Simulation summary

Gd3Pd6Sb5 (Pmmn, No. 59) / r2SCAN / magnetisation 0.28 T / spin polarisation at Fermi level -3 %
V3N2 (R-3c) / r2SCAN (remark: metallic, and in good metals electrons carry most of the heat) / electronic thermal conductivity by Wiedemann Franz at 300 K 13 W/(m K) / bulk over shear modulus 2.19 / longitudinal sound speed 8.83 km/s / transverse sound speed 4.71 km/s / mean sound speed 5.26 km/s / Debye temperature 734 K / minimum lattice thermal conductivity 2.2 W/(m K)
Ba2Co(OH)6 (P21/c) / r2SCAN+U / elastic constant (C44) 28.9 GPa / elastic constant (C55) 33.0 GPa / elastic constant (C66) 24.9 GPa / elastic constant (C15) -3.2 GPa / elastic constant (C25) -5.4 GPa / elastic constant (C35) 4.0 GPa
Sn2SiSe4 (P2_1/m, No. 11) / r2SCAN+rVV10 / hole mass (at 18° from the normal to the ab plane) 0.30 m_e / hole mass (at 18° from a) 0.39 m_e / hole mass (along b) 1.4 m_e
Ruddlesden–Popper Sr4Ru3O10 (Cmce, No. 64) / r2SCAN / reflectance (450 nm) 21 % / reflectance (550 nm) 15 % / reflectance (633 nm) 17 % / reflectance (650 nm) 17 %
MgAg6In (Amm2, No. 38) / r2SCAN / quadrupole coupling size (In) 13.0 MHz / highest NQR line (In) 2.15 MHz
NiHf2N2 (I4/mmm, No. 139) / r2SCAN / field gradient Vzz (Ni) 3.26 ×10²¹ V/m² / field gradient's asymmetry (Ni) 0.00 / quadrupole coupling size (Ni) 12.8 MHz / highest NQR line (Ni) 6.39 MHz / field gradient Vzz (Hf) 8.67 ×10²¹ V/m² / field gradient's asymmetry (Hf) 0.00
EuMn2Sb2 (P-3m1) / r2SCAN+rVV10 / field gradient Vzz (Eu) -0.51 ×10²¹ V/m² / field gradient's asymmetry (Eu) 0.00 / quadrupole coupling size (Eu) 11.1 MHz / highest NQR line (Eu) 3.34 MHz / field gradient Vzz (Mn) -1.34 ×10²¹ V/m² / field gradient's asymmetry (Mn) 0.00